When Ga8SeS7 [P3m1] (at 0.5 GPa) is calculated with PET-OMat-S+D3(BJ) (machine-learned potential), the atomic volume is 22 Å3/atom.